Calculated properties

Formula & System & Theory & Remark & Highest harmonic wavenumber of the defect's atoms, with the host held [cm-1] & Bader charge of that F [e] \\
\hline
fluorine-on-oxygen substitutional defect in InGaZnO$_4$ (amorphous) & charge +1, as a fluoride ion, with F bonded to Ga at 2.13 Å, In at 2.21 Å, In at 2.31 Å, In at 2.45 Å & DFT-r2SCAN & a learned potential made the glass & 367 & -0.81 \\